With LAK on r2SCAN geometries, we obtain for an In atom (bonded to 6 O; 3.85 Å from the defect) at interstitial H (charge +1; as a hydroxyl; nearest metals Zn at 2.6 Å, Ga at 2.7 Å, In at 2.7 Å, Zn at 2.7 Å and Zn at 2.8 Å) in amorphous InGaZnO4 quenched at 270 K/ps (remark: such values missed their lab check, which had only other elements; a learned potential made the glass; the sign means little, as η is near 1) a quadrupole coupling C_Q of ¹¹⁵In of 146 MHz. Calculations on an In atom (with a share of the trapped electrons; neighbours O at 2.12, 2.16, 2.22 and 2.35 Å; nearest metal In at 2.86 Å; 1.89 Å from the defect) at an O vacancy (charge 0; the missing O was bonded to 3 In; nearest metals In at 1.5 Å, In at 1.9 Å, In at 2.9 Å, In at 3.5 Å and In at 3.7 Å) in amorphous phase of In-Ga-Zn-O with 4:1:1 cation stoichiometry with LAK on r2SCAN geometries (remark: such values missed their lab check, which had only other elements; a learned potential made the glass; the structure isn't a minimum in HSE06) yield a quadrupole coupling C_Q of ¹¹⁵In of 291 MHz and a field-gradient asymmetry η of 0.47. Calculations on an In atom (neighbours O at 2.02, 2.11, 2.11 and 2.19 Å; nearest metal Ga at 3.07 Å; 2.5 Å from the defect) at an O vacancy (charge +2; the missing O was bonded to 3 In; nearest metals In at 2.3 Å, In at 2.5 Å, In at 2.6 Å, In at 2.6 Å and Ga at 3.5 Å) in amorphous In-Ga oxide (In:Ga = 3:1) with r²SCAN (remark: such values missed their lab check, which had only other elements; a learned potential made the glass) yield a quadrupole coupling C_Q of ¹¹⁵In of 238 MHz and a field-gradient asymmetry η of 0.78. Calculations on an In atom (with a share of the trapped electrons; neighbours O at 2.11, 2.13, 2.31 and 2.50 Å; nearest metal In at 2.92 Å; 2.64 Å from the defect) at interstitial H (charge -1; as a hydroxyl; nearest metals In at 2.5 Å, In at 2.6 Å, In at 2.6 Å, Ga at 2.9 Å and In at 3.0 Å) in amorphous phase of In-Ga-Zn-O with 1:2:1 cation stoichiometry with HSE06 on r2SCAN geometries (remark: such values missed their lab check, which had only other elements; a learned potential made the glass; it may ionize in a larger cell; metals trap two of the electrons, and in HSE06 such forms are almost never as stable as charge +1; includes a lasting rearrangement of the glass) yield a quadrupole coupling C_Q of ¹¹⁵In of 221 MHz and a field-gradient asymmetry η of 0.50. Calculations on an In atom (bonded to 6 O; to 5 O without the defect; 2.84 Å from the defect) at interstitial H (charge -1; as a hydroxyl; nearest metals In at 2.5 Å, In at 2.8 Å, In at 2.8 Å, Ga at 2.8 Å and Zn at 2.9 Å) in amorphous In-Ga-Zn oxide (In:Ga:Zn = 10:1:1) with r²SCAN (remark: such values missed their lab check, which had only other elements; a learned potential made the glass; it may ionize in a larger cell; metals trap two of the electrons, and in HSE06 such forms are almost never as stable as charge +1; includes a lasting rearrangement of the glass) yield a quadrupole coupling C_Q of ¹¹⁵In of -98 MHz and a field-gradient asymmetry η of 0.82. With HSE06 on r2SCAN geometries, we obtain for an In atom (bonded to 5 O; to 6 O without the defect; 2.45 Å from the defect) at an O vacancy (charge +2; the missing O was bonded to 2 In and 1 Ga; nearest metals In at 2.3 Å, Ga at 2.4 Å, In at 2.4 Å, In at 2.7 Å and Ga at 3.5 Å) in amorphous phase of In-Ga-Zn-O with 2:1:1 cation stoichiometry (remark: such values missed their lab check, which had only other elements; a learned potential made the glass; includes a lasting rearrangement of the glass) a quadrupole coupling C_Q of ¹¹⁵In of 128 MHz. Calculations on an In atom (bonded to 5 O; 3.20 Å from the defect) at interstitial H (charge +1; as a hydroxyl; nearest metals In at 2.6 Å, In at 2.6 Å, In at 2.9 Å, In at 3.0 Å and In at 3.2 Å) in In2O3 (amorphous) with HSE06 on r2SCAN geometries (remark: such values missed their lab check, which had only other elements; a learned potential made the glass) yield a quadrupole coupling C_Q of ¹¹⁵In of 239 MHz. Calculations on an In atom (bonded to 5 O; 3.61 Å from the defect) at an O vacancy holding one H (charge +1; as H on metal; the missing O was bonded to 3 In and 1 Zn; nearest metals Zn at 2.0 Å, In at 2.2 Å, In at 2.5 Å, In at 2.5 Å and In at 3.6 Å) in amorphous phase of In-Ga-Zn-O with 3:1:2 cation stoichiometry with LAK on r2SCAN geometries (remark: such values missed their lab check, which had only other elements; a learned potential made the glass) yield a quadrupole coupling C_Q of ¹¹⁵In of -399 MHz. Calculations on an In atom (bonded to 6 O; to 5 O without the defect; 2.71 Å from the defect) at an O vacancy holding two H (charge +2; as one H on metal and a hydroxyl; the missing O was bonded to 3 In and 1 Zn; nearest metals In at 2.0 Å, In at 2.5 Å, In at 2.6 Å, Zn at 2.6 Å and In at 3.6 Å) in amorphous phase of In-Ga-Zn-O with 5:1:3 cation stoichiometry with LAK on r2SCAN geometries (remark: such values missed their lab check, which had only other elements; a learned potential made the glass) yield a quadrupole coupling C_Q of ¹¹⁵In of 79 MHz. Calculations on an In atom (bonded to 6 O at 2.14 to 2.30 Å) in amorphous phase of In-Ga-Zn-O with 5:1:6 cation stoichiometry (defect-free, quenched sample 2) with LAK on r2SCAN geometries (remark: such values missed their lab check, which had only other elements; a learned potential made the glass) yield a quadrupole coupling C_Q of ¹¹⁵In of 93 MHz. With r²SCAN, we obtain for an In atom (bonded to 6 O at 2.12 to 2.33 Å) in non-crystalline In-Zn oxide of metal composition In:Zn = 1:2 (defect-free, quenched sample 2) (remark: such values missed their lab check, which had only other elements; a learned potential made the glass) a quadrupole coupling C_Q of ¹¹⁵In of -158 MHz and a field-gradient asymmetry η of 0.57. With HSE06 on r2SCAN geometries, we obtain for an In atom (bonded to 4 O and 2 H; to 5 O without the defect; 1.86 Å from the defect) at an O vacancy holding two H (charge 0; as two H on metals; the missing O was bonded to 3 In; nearest metals In at 2.0 Å, In at 2.2 Å, In at 2.3 Å, Ga at 3.0 Å and Zn at 3.1 Å) in amorphous In-Ga-Zn oxide (In:Ga:Zn = 4:2:3) (remark: such values missed their lab check, which had only other elements; a learned potential made the glass; the sign means little, as η is near 1) a quadrupole coupling C_Q of ¹¹⁵In of 143 MHz. With r²SCAN, we obtain for an In atom (bonded to 6 O; 3.12 Å from the defect) at interstitial H (charge +1; as a hydroxyl; nearest metals In at 2.3 Å, Zn at 2.5 Å, In at 2.6 Å, Zn at 3.0 Å and In at 3.1 Å) in amorphous phase of In-Ga-Zn-O with 2:1:3 cation stoichiometry (remark: such values missed their lab check, which had only other elements; a learned potential made the glass) a quadrupole coupling C_Q of ¹¹⁵In of -188 MHz and a field-gradient asymmetry η of 0.55.